Calculated properties

- cubic (zinc-blende) ZnS(110) with a 1:1 H2S:top-layer Zn ratio, one third of the H2S split to SH + H, surface S atom (bonded to H and Zn, and to Mo of the adsorbate; accepting an H bond from S, donating an H bond to S; 0.1 Å below the adsorbate-free surface's top heavy atom) beside intact adsorbed MoO2Cl2, coverage 0.82 per nm²: r2SCAN ΔSCF on r2SCAN+rVV10 geometries (remark: its lab check passed, but had no case like this; the surface is metastable, as it has a lower form) S 2p3/2 core-level binding energy (CLBE, from the surface's pre-adsorption vacuum level, aligned to one measured peak) 167.25 eV, ΔBE(S 2p3/2) vs. the substrate peak 0.88 eV, initial-state contribution to the substrate-referenced sulfur 2p3/2 binding-energy shift 0.39 eV, S 2p3/2 core-level shift from the substrate line (final-state part only) 0.49 eV
- Si(100)-(2×1):Cl with Cl–Si–Si–Cl dimers, S atom (in F2S, which has no bond to the surface; bonded to 2 F) of reacted SF4 (split into F2S (with no bond to the surface) and 2 × F (on Si)), coverage 0.85 per nm²: PBEsol ΔSCF on r2SCAN+rVV10 geometries (remark: its lab check passed, but had no case like this; other products may be lower; less sure, as electrons probably drifted into a level that the hole pulls down) S 2p3/2 core-level binding energy (CLBE, from the surface's pre-adsorption vacuum level, aligned to one measured peak) 171.29 eV
- Al2O3/Al0.25Ga0.75N(0001) interface, added S atom (bonded to 3 Al at 2.23 to 2.25 Å; 0.7 Å into the Al0.25Ga0.75N from the interface at the N face (000-1) of Al0.25Ga0.75N) at an N dangling bond (backed by three Al) with S in place of the N (charge 0; 0.7 Å into the Al0.25Ga0.75N from the interface at the N face (000-1) of Al0.25Ga0.75N) in a stack: PBEsol ΔSCF on HSE06 geometries (remark: atoms' shifts narrowly missed their lab check; one small model of the interface; the glass has partly ordered) S 2p3/2 core-level energy below the Al0.25Ga0.75N valence band maximum, with one-point calibration to experiment 160.61 eV
- amorphous HfO2 with 6.7 OH per nm², S atom (bonded to 2 O, and to O of the surface) of intact adsorbed SO2, coverage 0.84 per nm²: r2SCAN ΔSCF on r2SCAN+rVV10 geometries (remark: its lab check passed, but had no case like this; one small patch, and a learned potential made the glass) S 2p3/2 core-level binding energy (CLBE, from the surface's pre-adsorption vacuum level, aligned to one measured peak) 171.21 eV